DFT results

* As1 Ge1 Sb3 Si1 Zn2 [P1, No. 1]: r²SCAN mean distance from Sb to its 4 nearest neighbours 2.623 Å
* Be2 Bi1 Sb3 Si2 [C2, No. 5]: r²SCAN mean distance from Sb to its 4 nearest neighbours 2.523 Å, mean distance from Bi to its 4 nearest neighbours 2.599 Å
* Al1 Ga1 In2 P1 Sb3 [P1, No. 1]: r²SCAN mean distance from Sb to its 4 nearest neighbours 2.741 Å
* Al1 As1 Ga3 P1 Sb2 [Pm, No. 6]: HSE06 mean distance from Sb to its 4 nearest neighbours 2.631 Å, mean distance from P to its 4 nearest neighbours 2.415 Å
* Al1 In3 N2 Sb2 [Cm, No. 8]: GGA-PBEsol mean distance from Sb to its 4 nearest neighbours 2.774 Å
* As2 Ga3 In1 Sb2 [Pmm2, No. 25]: r²SCAN mean distance from Sb to its 4 nearest neighbours 2.668 Å
* Ca2 Co4 Ge1 Sb1 Si2 [Amm2, No. 38]: r²SCAN mean distance from Sb to its 4 nearest neighbours 2.459 Å
* Sr2Mg4BiSb3 [Amm2]: HSE06 mean distance from Sb to its 4 nearest neighbours 2.874 Å
* As1 Mg2 P2 Sb1 Si2 [P1, No. 1]: r²SCAN mean distance from Sb to its 4 nearest neighbours 2.668 Å
* Ga6SbAs5 [Cm]: r²SCAN mean distance from Sb to its 4 nearest neighbours 2.622 Å, mean distance from As to its 4 nearest neighbours 2.483 Å
* As1 Sb1 Si1 Zn1 [I212121, No. 24]: r²SCAN mean distance from Sb to its 4 nearest neighbours 2.578 Å
* As2 Bi1 Mg4 O12 Sb1 [Amm2, No. 38]: r²SCAN mean distance from Sb to its 4 nearest neighbours 2.105 Å